Calculations on L21 NbRu₂Al (uniaxial strain ε = +0.8% along [001]) with DFT-PBEsol yield a lowest optical-branch frequency at the BZ center (negative for an imaginary mode) of 199.3 cm^-1.
Calculations on Nb2W3Mo4 (P-3m1) (+0.5% biaxial strain in the (0001) plane) with PET-MAD-S 1.6 (machine-learned potential) yield a lowest optical-branch frequency at the BZ center (negative for an imaginary mode) of 100.4 cm^-1.
Calculations on Ra₂SrWO₆ (C2/m) with DFT-r2SCAN yield a lowest optical-branch frequency at the BZ center (negative for an imaginary mode) of 30.34 cm^-1, a mean high-frequency relative permittivity of 4.116 and a zero-frequency electronic refractive index (directional average) of 2.029.
Calculations on Pb₃S₄ (Pbam) with DFT-PBEsol yield a lowest optical-branch frequency at the BZ center (negative for an imaginary mode) of 27.99 cm^-1.
Calculations on MnPd2In (Fm-3m) (+0.75% biaxial strain in the (001) plane) with DFT-HSE06 yield a lowest optical-branch frequency at the BZ center (negative for an imaginary mode) of 104.2 cm^-1.
With DFT-PBEsol, we obtain for Ag₂In₃ (P3̄m1) a lowest optical-branch frequency at the BZ center (negative for an imaginary mode) of 52.17 cm^-1.
With DFT-PBEsol, we obtain for RuPSe (P2₁/c) (pressure: 3 GPa) a lowest optical-branch frequency at the BZ center (negative for an imaginary mode) of 134.4 cm^-1.
Calculations on Sr₆Se₃TeS₂ (C2/m) with DFT-PBEsol yield a lowest optical-branch frequency at the BZ center (negative for an imaginary mode) of 57.86 cm^-1, a mean high-frequency relative permittivity of 5.385 and a zero-frequency electronic refractive index (directional average) of 2.321.
Calculations on ordered Mg₀.₂₅Cd₀.₂₅Zn₀.₅S (P4̄2m) (ε_biax = +1% in the (001) plane) with DFT-r2SCAN yield a lowest optical-branch frequency at the BZ center (negative for an imaginary mode) of 71.68 cm^-1.
With DFT-PBEsol, we obtain for wurtzite MgSe (P63mc) a lowest optical-branch frequency at the BZ center (negative for an imaginary mode) of 53.86 cm^-1, a Tr(κL)/3 at room temperature of 16.11 W/mK, a basal-plane (⊥ c) lattice thermal conductivity at room temperature of 15.23 W/mK, a lattice contribution to the c-axis thermal conductivity at room temperature of 17.88 W/mK and an average κL at room temperature (isotopically pure) of 17.20 W/mK.
Calculations on Zr₃Ti₂Zn (P4/mmm) with DFT-PBEsol yield a lowest optical-branch frequency at the BZ center (negative for an imaginary mode) of 75.93 cm^-1.
Calculations on Sc2N (P63mc) (+3.6% biaxial strain in the (11-20) plane, other dimensions held) with PET-MAD-S 1.6 (machine-learned potential) yield a lowest optical-branch frequency at the BZ center (negative for an imaginary mode) of 52.56 cm^-1.
Calculations on ordered SnS₁.₇₅Te₀.₂₅ (R3m) with DFT (LDA) yield a lowest optical-branch frequency at the BZ center (negative for an imaginary mode) of 53.08 cm^-1.
Calculations on ThOsH₆ (R3̄m) (pressure: 6 GPa) with PBEsol+SOC yield a lowest optical-branch frequency at the BZ center (negative for an imaginary mode) of 87.15 cm^-1.
With DFT-PBEsol, we obtain for La₂ScGa₂ (Immm) a lowest optical-branch frequency at the BZ center (negative for an imaginary mode) of 51.95 cm^-1, an e-ph coupling constant of 0.703 and a conduction-electron mean free path at room temperature of 2.557 nm.
Calculations on CsSnH₂Br (Cm) with PET-MAD-S 1.6 (machine-learned potential) yield a lowest optical-branch frequency at the BZ center (negative for an imaginary mode) of 36.33 cm^-1.
With PET-OMat-S (machine-learned potential), we obtain for Ti₆O (P3̄1m) (+3.6% [0001] uniaxial strain, lateral dimensions fixed) a lowest optical-branch frequency at the BZ center (negative for an imaginary mode) of 143.2 cm^-1.
Calculations on Ta₂Ru₃VN₆ (P6̄m2) with PET-OMat-S (machine-learned potential) yield a lowest optical-branch frequency at the BZ center (negative for an imaginary mode) of -171.1 cm^-1.
With PET-MAD-S 1.6 (machine-learned potential), we obtain for In2Au3Sb5 (R3m) a lowest optical-branch frequency at the BZ center (negative for an imaginary mode) of 14.88 cm^-1.
Calculations on B₂Al₅As₄Sb₃ (R3m) with DFT-r2SCAN yield a lowest optical-branch frequency at the BZ center (negative for an imaginary mode) of 37.96 cm^-1.
With rVV10, we obtain for Co2CrTe4 (P-42m) (remark: not the ground state) a lowest optical-branch frequency at the BZ center (negative for an imaginary mode) of 46.14 cm^-1.
Calculations on LaCo₂Ga₂B (P4/mmm) with PET-OMat-S (machine-learned potential) yield a lowest optical-branch frequency at the BZ center (negative for an imaginary mode) of 113.2 cm^-1.
With DFT-HSE06, we obtain for SrPbNb₂O₈ (C2/m) a lowest optical-branch frequency at the BZ center (negative for an imaginary mode) of 73.40 cm^-1.
With DFT-PBEsol, we obtain for Sc₆TaSbO₂ (Fm3̄m) (keeping the Sc₆TaNbO₂ lattice) a lowest optical-branch frequency at the BZ center (negative for an imaginary mode) of 76.32 cm^-1.
With HISS, we obtain for Ru₂ZrN (Cmmm) (remark: doubtful: the k-mesh, or the interpolation on it, may be too coarse) a lowest optical-branch frequency at the BZ center (negative for an imaginary mode) of -72.72 cm^-1.
Calculations on polonium(IV) oxide (Fm3̄m) (ε_biax = +3% in the (001) plane) with SOGGA yield a lowest optical-branch frequency at the BZ center (negative for an imaginary mode) of 56.74 cm^-1.
With GAM, we obtain for ordered ReAs₁.₅P₂.₅ (P1) a lowest optical-branch frequency at the BZ center (negative for an imaginary mode) of 116.2 cm^-1.
With DFT-PBEsol, we obtain for MgZr₃N (Pmmm) (-3.6% [100] uniaxial strain, lateral dimensions fixed) a lowest optical-branch frequency at the BZ center (negative for an imaginary mode) of 127.6 cm^-1.
Calculations on NiAs-type SnCu (biaxially strained by +2% in the (0001) plane, cell otherwise fixed) with DFT-HSE06 yield a lowest optical-branch frequency at the BZ center (negative for an imaginary mode) of 91.15 cm^-1.
Calculations on SrMg2Hf2O7 (I4/mmm) with DFT-r2SCAN yield a lowest optical-branch frequency at the BZ center (negative for an imaginary mode) of 51.54 cm^-1, a mean high-frequency relative permittivity of 3.797, a zero-frequency electronic refractive index (directional average) of 1.949 and a linear birefringence (e-ray index minus o-ray index) of -0.041.
With Stillinger-Weber (force field), we obtain for ordered ZnSe₀.₂₅S₀.₅Te₀.₂₅ (Cm) (uniaxial strain ε = +3.6% along [100]) a lowest optical-branch frequency at the BZ center (negative for an imaginary mode) of 82.96 cm^-1.
With DFT (LDA), we obtain for K₂Ca₂BiAs (P4mm) a lowest optical-branch frequency at the BZ center (negative for an imaginary mode) of 42.29 cm^-1.